With GGA-PBEsol, we obtain for the band of the O-C stretch of CH3 bonded to O (3 modes per cell) at the reacting site after the step O-H* + Si(nPr)(OMe)3 → O-Si(nPr)(OMe)2* + MeOH on amorphous SiO2 surface with 4.1 OH groups per nm² (1.5 nm² cell) (remark: not checked against measurements; one small patch, and a learned potential made the glass; another conformer than in r2SCAN+rVV10; the product may have lower forms) an infrared intensity (per cell, field normal to the surface) of 150 km/mol.